DFT results

Within r²SCANh, rhombohedral KHoO2 (R-3m) is found to have a volume of 15.7 Å³/atom. Within r²SCAN+rVV10, trigonal Sc3Sb2Se (P-3m1) is found to have a magnetization M of 0.00 μB per atom. ScInS3 (I41/amd) was studied in HSE, where its calculated smallest direct gap equals 2.43 eV and its bandgap calculated with spin–orbit coupling (SOC) equals 2.40 eV. Within r²SCAN, tetragonal Al2SiTe (I-42d) is found to have a highest principal lattice thermal conductivity (LTC) at 300 K from an r2SCAN phonon BTE calculation of 16.35 W m⁻¹ K⁻¹ and a proportion of κ_lat remaining with grain-boundary scattering in 50 nm grains at 300 K (r²SCAN meta-GGA) of 28.2 %. Within perturbation theory (r²SCAN), rhombohedral Bi3ScO6 (R-3) is found to have an optical dielectric constant (AMSET input) of 5.5. orthorhombic SrLaGaO4 (P212121) was studied in r²SCAN, where its volume equals 14.8 Å³/atom. orthorhombic Pb3CrO6 (Cmc21) was studied in GGA-PBEsol, where its magnetization M equals 0.00 μB per atom. Within r²SCAN+rVV10, the (110) FeSi-type MnSi surface is found to have a surface energy γ of 2.12 J/m^2.